DFT results

HSE06 ΔSCF on r2SCAN+rVV10 geometries run on hydroxylated m-HfO2(-111) with terminal and bridging OH coverages of 2.3 and 2.3 nm⁻², Cl atom (in Cl5Si2; bonded to Si, and to Hf of the surface; one of 2 alike) of the adsorbed product of the step O-H* + Si2Cl6 → O-Si(SiCl3)Cl2* + HCl (SiCl3 = trichlorosilyl), 0.76 nm⁻² coverage (remark: its lab check passed, but had no case like this; the product may have lower forms) finished: Cl 2p3/2 XPS peak position on a binding-energy scale zeroed at the adsorbate-free surface's vacuum level and calibrated with one measured line = 204.05 eV